Computed values

Ca2 Cu1 O6 Te1 (space group P2<sub>1</sub>/c) by r²SCAN+U => computed band gap 1.70 eV
RbBaSr3MgSbTe4 (space group P4/nmm) by r²SCAN => computed band gap 0.57 eV
As4 Cd1 Hg1 (space group F222) by HSE06 => computed band gap 0.22 eV
GaAlSnO5 (space group Cm) by r²SCAN => computed band gap 3.15 eV
osmium tetraboride (OsB<sub>4</sub>) (space group P4<sub>2</sub>/nmc) by HSE06 => computed band gap 2.73 eV
C2 Hf2 Sn1 Ti1 (space group P6<sub>3</sub>/mmc) by HSE06 => computed band gap 0.00 eV
La2 Nb2 O12 Sr1 W1 (space group I4<sub>1</sub>/a) by HSE06 => computed band gap 5.51 eV
Li3Zr4Ni4In3Sn (space group R3m) by HSE06 => computed band gap 0.72 eV